First-principles data

[HSE] (Si, Ti) co-doped monoclinic ZrO2 (P21/c) with 3.12% Si and 3.12% Ti on the cation sites, stress-free, one quasi-random Zr30SiTiO64 cell (remark: not checked against measurements): short lattice constant of the pseudocubic cell = 5.154 angstrom, intermediate pseudo-cubic cell parameter = 5.156 angstrom, long-axis lattice parameter of the pseudocubic cell = 5.342 angstrom
[GGA-PBEsol] polar orthorhombic (Pca21) Hf0.5Zr0.5O2 with Mg on 3.12% of the cation sites and compensating vacancies on 1.56% of the O sites, clamped to the polar phase's (001) plane at +1% biaxial strain, in its own lowest orientation, one quasi-random Zr16Hf15MgO63 cell (remark: not checked against measurements): short lattice constant of the pseudocubic cell = 5.009 angstrom, intermediate pseudo-cubic cell parameter = 5.083 angstrom, long-axis lattice parameter of the pseudocubic cell = 5.286 angstrom
[r²SCAN] nonpolar orthorhombic Pbcn Hf0.5Zr0.5O2 co-doped with 3.12% Y on the cation sublattice and 1.56% H on the anion sublattice, stress-free, one quasi-random Zr16Hf15YO63H cell (remark: not checked against measurements): short lattice constant of the pseudocubic cell = 4.967 angstrom, intermediate pseudo-cubic cell parameter = 5.227 angstrom, long-axis lattice parameter of the pseudocubic cell = 5.717 angstrom
[r²SCAN] AFE Pbca Hf0.5Zr0.5O2 containing substitutional C (1.56% of anion sites) and compensating O vacancies (1.56% of O sites), stress-free, one quasi-random Hf16Zr16CO62 cell (remark: not checked against measurements): short lattice constant of the pseudocubic cell = 5.033 angstrom, intermediate pseudo-cubic cell parameter = 5.102 angstrom, long-axis lattice parameter of the pseudocubic cell = 5.251 angstrom
[DFT-LDA] antipolar Pbca phase of Hf0.5Zr0.5O2 with uncompensated oxygen vacancies at 3.12% of the oxygen sites, clamped to the polar phase's (111) plane at +2% biaxial strain, in its own lowest orientation, one quasi-random Hf16Zr16O62 cell (remark: not checked against measurements): short lattice constant of the pseudocubic cell = 5.026 angstrom, intermediate pseudo-cubic cell parameter = 5.031 angstrom, long-axis lattice parameter of the pseudocubic cell = 5.235 angstrom
[r²SCAN] polar orthorhombic (Pca21) ZrO2 with Al on 6.25% of the cation sites and Ta on 6.25% of the cation sites, clamped to the polar phase's (001) plane at +2% biaxial strain, in its own lowest orientation, one quasi-random Zr28Al2Ta2O64 cell (remark: not checked against measurements): short lattice constant of the pseudocubic cell = 4.991 angstrom, intermediate pseudo-cubic cell parameter = 5.131 angstrom, long-axis lattice parameter of the pseudocubic cell = 5.401 angstrom
[r²SCAN] scandium and molybdenum co-doped ZrO2, antipolar orthorhombic phase (Pbca), at 12.5% and 6.25% of cation sites, respectively, stress-free, one quasi-random Zr26Sc4Mo2O64 cell (remark: not checked against measurements): short lattice constant of the pseudocubic cell = 5.030 angstrom, intermediate pseudo-cubic cell parameter = 5.081 angstrom, long-axis lattice parameter of the pseudocubic cell = 5.253 angstrom
[GGA-PBEsol] monoclinic (P21/c) HfO2 with Y on 3.12% of the cation sites and H on 1.56% of the anion sites, stress-free, one quasi-random Hf31YO63H cell (remark: not checked against measurements): short lattice constant of the pseudocubic cell = 5.108 angstrom, intermediate pseudo-cubic cell parameter = 5.178 angstrom, long-axis lattice parameter of the pseudocubic cell = 5.280 angstrom
[r²SCAN] Hf0.25Zr0.75O2:Si (6.25 cat%) in the monoclinic P21/c phase, stress-free, one quasi-random Zr23Hf7Si2O64 cell (remark: not checked against measurements): short lattice constant of the pseudocubic cell = 5.141 angstrom, intermediate pseudo-cubic cell parameter = 5.176 angstrom, long-axis lattice parameter of the pseudocubic cell = 5.372 angstrom
[r²SCAN+rVV10] (V, N)-codoped ZrO2 in the antipolar Pbca structure (12.5% cation and 6.25% anion substitution, respectively), stress-free, one quasi-random Zr28V4O60N4 cell (remark: not checked against measurements): short lattice constant of the pseudocubic cell = 4.989 angstrom, intermediate pseudo-cubic cell parameter = 5.060 angstrom, long-axis lattice parameter of the pseudocubic cell = 5.220 angstrom
[r²SCAN+rVV10] tetragonal (P42/nmc) ZrO2 with Sn on 6.25% of the cation sites, clamped to the polar phase's (001) plane at -2% biaxial strain, in its own lowest orientation, one quasi-random Zr30Sn2O64 cell (remark: not checked against measurements): short lattice constant of the pseudocubic cell = 4.956 angstrom, intermediate pseudo-cubic cell parameter = 5.170 angstrom, long-axis lattice parameter of the pseudocubic cell = 5.240 angstrom
[DFT-LDA] (Y, F)-codoped Hf0.5Zr0.5O2 in the antipolar Pbca structure (12.5% cation and 6.25% anion substitution, respectively), stress-free, one quasi-random Hf14Zr14Y4O60F4 cell (remark: not checked against measurements): short lattice constant of the pseudocubic cell = 5.010 angstrom, intermediate pseudo-cubic cell parameter = 5.069 angstrom, long-axis lattice parameter of the pseudocubic cell = 5.218 angstrom